Calculated properties

According to r²SCAN, Pb24K5 [No. 217] has a formation energy of -0.16 eV per atom.
According to r²SCAN+rVV10, C10H11NO2 [P21] has an effective mass of holes in the b direction of 21 mₑ.
At the r²SCAN level, potassium selenate tellurate [No. 15] shows a minimum H–O interatomic distance of 0.99 angstrom, a minimum Se–O interatomic distance of 1.64 angstrom, a minimum Te–O interatomic distance of 1.92 angstrom and a minimum K–O interatomic distance of 2.78 angstrom.
According to r²SCAN+rVV10, GdBrF2 [No. 166] has an electric field gradient V_zz at Gd of 6.00 ×10²¹ V/m², a Gd-site field-gradient asymmetry parameter of 0.00, an absolute value of eQV_zz/h at the gadolinium nucleus of 184 MHz, a highest NQR transition frequency for Gd of 92.2 MHz, an electric field gradient V_zz at Br of -1.70 ×10²¹ V/m² and a Br-site field-gradient asymmetry parameter of 0.00.
According to r²SCAN, Mg6Ba2Si3 [No. 189] has a 400–700 nm absorption cross section per volume of a sphere in water in the small-particle limit of 12 μm²/μm³ and a 700–1350 nm absorption cross section per volume of a sphere in water in the small-particle limit of 4.1 μm²/μm³.
According to r²SCAN+rVV10, CaTi4Te8 [R-3m] has a N(E_F) including spin-orbit coupling of 0.55 per eV per atom.
At the r²SCAN shifted to the HSE06 gap+SOC level, NbHPo2 [No. 160] shows a calculated E_onset − E_g of 0.40 eV, an optical absorption edge at 10 μm⁻¹ (direct transitions only) of 1.59 eV, a direct-transition absorption coefficient α(589 nm) of 34 per μm and a η_max of an ideal 0.5 μm thick solar cell (direct transitions only) of 19.8 %.
At the GW (G0W0 from r²SCAN) level, Mn2CaAs2 [No. 164] shows a calculated E_g^dir of 1.91 eV, a calculated E_g^SOC of 0.85 eV, a QP weight at the VBM of 0.73 and a quasiparticle weight at the conduction band minimum of 0.72.